Simulation summary

At the DFT (r2SCAN) level, P at the bcc W Σ5 (310)[001] symmetric tilt GB (substituting for W 1.2 Å from the boundary plane, one solute atom per 0.79 nm²) (remark: this method missed its lab check) shows a segregation energy relative to a substitutional site in bulk W (negative = favorable segregation) of -1.87 eV.